## Al$_{3}$Ni$_{5}$ (Cmmm)
r2SCAN meta-GGA results
remark: metallic, and in good metals electrons carry most of the heat
electronic thermal conductivity by Wiedemann Franz at 300 K: 59 W/(m K)
bulk over shear modulus: 2.19
longitudinal sound speed: 6.64 km/s
transverse sound speed: 3.54 km/s
mean sound speed: 3.95 km/s
Debye temperature: 524 K
minimum lattice thermal conductivity: 1.5 W/(m K)

## AlCHf$_{2}$ (R$\bar{3}$m)
r2SCAN meta-GGA results
remark: metallic, and in good metals electrons carry most of the heat
electronic thermal conductivity by Wiedemann Franz at 300 K: 42 W/(m K)
bulk over shear modulus: 1.39
longitudinal sound speed: 5.25 km/s
transverse sound speed: 3.18 km/s
mean sound speed: 3.52 km/s
Debye temperature: 411 K
minimum lattice thermal conductivity: 1.0 W/(m K)